DFT results

1. Ga2ZrO5 [Cmcm]: r²SCAN shear elastic modulus 63 GPa, Young's modulus 167 GPa
2. Ta₂MnFe₃ [P6₃/mmc]: r²SCAN shear elastic modulus 103 GPa, Young's modulus 261 GPa
3. GST427 [R3̄m]: r2SCAN+D4 shear elastic modulus 27 GPa, Young's modulus 66 GPa
4. Cs₆OBr₄ [R3̄c]: r²SCAN shear elastic modulus 7 GPa, Young's modulus 17 GPa
5. Cd₃ReO₆ [P2₁/c]: r²SCAN shear elastic modulus 48 GPa, Young's modulus 130 GPa
6. NaCuTe₂ [P4/nmm]: r2SCAN+rVV10 shear elastic modulus 12 GPa, Young's modulus 31 GPa
7. Hg₄CdTe₅ [P3m1]: r2SCAN+rVV10 shear elastic modulus 13 GPa, Young's modulus 35 GPa; vs measured: Hg0.8Cd0.2Te (alloy, F-43m): Young's modulus 48.1 GPa (single crystal, (111) face, Bridgman-grown)
8. ErIr₃B₂ [P6/mmm]: r²SCAN shear elastic modulus 136 GPa, Young's modulus 350 GPa
9. Er₃Pd₈Sb₄ [Fm3̄m]: r²SCAN shear elastic modulus 33 GPa, Young's modulus 91 GPa
10. LiSbSe₂ [C2/c]: r2SCAN+rVV10 shear elastic modulus 17 GPa, Young's modulus 41 GPa
11. Ba₂La₂Co₄O₁₁ [Pmmm]: r2SCAN+U shear elastic modulus 73 GPa, Young's modulus 187 GPa
12. YThIr₂ [Amm2]: r²SCAN shear elastic modulus 37 GPa, Young's modulus 102 GPa
13. PtGa [P213]: r²SCAN shear elastic modulus 62 GPa, Young's modulus 168 GPa
14. Mg₃CdS₄ [R3̄m]: r2SCAN+rVV10 shear elastic modulus 52 GPa, Young's modulus 129 GPa
15. Cs2CoSiO4 [Cmc21]: r2SCAN+U shear elastic modulus 14 GPa, Young's modulus 37 GPa
16. TaNb₄W₄ [I4/mmm]: r²SCAN shear elastic modulus 63 GPa, Young's modulus 172 GPa